Calculated properties

r2SCAN+rVV10 run on ZrScLi2Sb8O15N (C2) finished: density = 5.22 g/cc, signed distance to the hull of all other phases (positive above) = 35 meV atom⁻¹, E_coh per atom = 4.86 eV atom⁻¹
r2SCAN+rVV10 run on PdTl2As4Se6S2 (Cm) finished: κ_lat along the a axis at 300 K from the phonon Boltzmann equation in r2SCAN = 0.18 W/m·K, lattice thermal conductivity along the b axis at 300 K (BTE, r2SCAN) = 0.29 W/m·K, lattice contribution to the c-axis thermal conductivity at 300 K from Boltzmann transport theory at the r2SCAN level = 0.37 W/m·K, mean free path above which phonons carry half of the heat at 300 K (Boltzmann transport, r²SCAN) = 2.0 nm, average LTC at 300 K excluding isotope scattering, from r2SCAN Boltzmann transport calculations = 0.28 W/m·K, four-phonon (4ph) share of scattering among the phonons responsible for heat transport at 300 K from the Peierls–Boltzmann equation in r2SCAN = 21.4 %